1. shorted Hf₀.₅Zr₀.₅O₂-based FeCAP (Pca21 phase, (111) orientation) with Rh(111) electrodes, 6 cation planes thick, ordered alloy, fcc Rh strained to fit the film, abrupt single-domain model, polarization counted from cubic fluorite, with 1/2 O removed and 1/2 F added for each outermost cation at its top interface, polarized toward the top interface: RPBE on r2SCAN+rVV10 geometries (remark: not checked against measurements) out-of-plane electric field in the film (negative if it opposes the polarization) -0.2 MV/cm